Computed values

Calculations on RbCaH$_{2}$F (P4/mmm) (uniaxially strained by +1.6% along [100], zero transverse strain) with PET-MAD-S 1.6+D3(BJ) (machine-learned potential) yield an energy difference ΔE with respect to the unstrained lattice of 0.911 meV per atom and a longitudinal stress in uniaxial tension (+) or compression (−) of 0.994 GPa.

Calculations on BaBiO$_{2}$I (I4mm) (shear strain of +6.75% between the [100] and [001] directions) with DFT-r2SCAN yield an energy difference ΔE with respect to the unstrained lattice of 4.843 meV per atom and a shear stress component of 0.910 GPa.

With DFT (LDA), we obtain for AlGa2NAs2 (Imm2) (+0.75% uniaxial strain along [100]) an energy difference ΔE with respect to the unstrained lattice of 0.474 meV per atom and a longitudinal stress in uniaxial tension (+) or compression (−) of 1.146 GPa.

Calculations on YAgSn2S4 (P2/m) (+1% uniaxial strain along [001]) with DFT-r2SCAN yield an energy difference ΔE with respect to the unstrained lattice of 0.541 meV per atom and a longitudinal stress in uniaxial tension (+) or compression (−) of 0.759 GPa.